Computed values

amorphous phase of In-Ga-Zn-O with 1:3:6 cation stoichiometry, Zn atom (bonded to 3 O and 1 H; to 4 O without the defect; 1.66 Å from the defect) at an O vacancy holding one H (charge -1; as H on metal; the missing O was bonded to 1 In, 1 Ga and 2 Zn; nearest metals Zn at 1.9 Å, Zn at 2.0 Å, Ga at 2.0 Å, In at 2.2 Å and Zn at 2.8 Å) by HSE06 on r²SCAN geometries (remark: such values missed their lab check; a learned potential made the glass; it may ionize in a larger cell; metals trap two of the electrons, and in HSE06 such forms are almost never as stable as charge +1) → quadrupole coupling C_Q of ⁶⁷Zn -24.6 MHz
gas-phase dissociation CrO2(OH)(OiPr)⁺ → CrO(OH)(OiPr)⁺ + O by ωB97M-V//ωB97X-D3(BJ) (remark: not checked against measurements; the double hybrid and the other functionals disagree; the ion is at best metastable) → dissociation energy at 0 K 2.82 eV
H interstitial in amorphous In-Sn-Zn-O (In:Sn:Zn = 4:1:1), EF at CBM, ½H2 as reference state, 150-atom structure no. 4 by hybrid DFT (HSE06) (remark: a learned potential made the glass; not checked against measurements) → formation energy at the most stable site (charge +1) -1.44 eV, formation energy at the most stable site (charge -1, counting only the hydride at -1) 1.31 eV
amorphous phase of In-Ga-Zn-O with 4:1:1 cation stoichiometry, Zn atom (neighbours O at 1.89, 2.00, 2.02 and 2.06 Å; nearest metal In at 2.98 Å; 3.1 Å from the defect) at an O vacancy (charge +2; the missing O was bonded to 2 In and 1 Ga; nearest metals In at 2.0 Å, Ga at 2.1 Å, In at 2.7 Å, Zn at 3.1 Å and Ga at 3.1 Å) by DFT (r2SCAN) (remark: not checked against measurements; a learned potential made the glass; without the cell's charged background, about 0.2 eV higher per unit of positive charge; with the core hole its sign may differ) → initial-state Zn 1s binding-energy shift (relative to its element's mean in the defect-free film) 0.31 eV, initial-state Zn 1s binding-energy shift (relative to the same atom without the defect) 0.38 eV
dissociation of adsorbed HCOOH into adsorbed HCOO and H on C6H6-precovered Mo(321) (1.2 C6H6 per nm²), in-plane cell area 1.67 nm² by harmonic transition-state theory on RPBE//rev-vdW-DF2 (remark: any barrier to entering the layer is left out) → log10 of the reaction probability per collision from the gas (300 °C, if the layer doesn't block it) -2.2
amorphous In-Ga-Zn oxide (In:Ga:Zn = 2:1:2), In atom (bonded to 6 O; to 5 O without the defect; 3.65 Å from the defect) at an O vacancy (charge +2; the missing O was bonded to 1 In and 3 Zn; nearest metals Zn at 1.9 Å, Zn at 2.4 Å, Zn at 2.4 Å, In at 2.6 Å and Zn at 3.1 Å) by DFT (r2SCAN) (remark: such values missed their lab check, which had only other elements; a learned potential made the glass) → quadrupole coupling C_Q of ¹¹⁵In -336 MHz, field-gradient asymmetry η 0.15
the reaction Ru(CH2CHCHCH2)(PhEt)* → Ru(PhEt)* + CH2CHCHCH2* on Ru(0001) precovered with 0.6 PhEt per nm², 1.59 nm² cell, PhEt: ethylbenzene by RPBE//rev-vdW-DF2 (remark: a bond is so stretched that an adsorbate may be little more than its pieces; the barrier may be far too high, as the path may not begin at the reactant's lowest pose; DFT didn't follow the whole path) → activation barrier from the adsorbed reactant 1.06 eV
bare tetragonal SrTiO3(001), SrO-ended, ordered monolayer of the alcohol C4H10O (R-OH → RO* + H*, R = butyl, H* on a surface anion) by optB88-vdW on rev-vdW-DF2 geometries (remark: this kind of calculation missed its lab check) → packing density with the lowest energy per molecule (out of 3.3 and 4.95) 3.30 molecules/nm²